Calculated properties

| compound | case | method | remark | Bader charge on the reacting Ru atom in the transition state [e] | Bader charge on the reacting Ni atom in the transition state [e] |
|---|---|---|---|---|---|
| clean (0001) surface of ruthenium | reaction NiCp2 → Ni(C5H5)* + C5H5* (NiCp2 = bis(cyclopentadienyl)nickel), simulation cell cross-section 1.01 nm² | r²SCAN+rVV10 | crowded by its periodic images | 0.07 | 0.26 |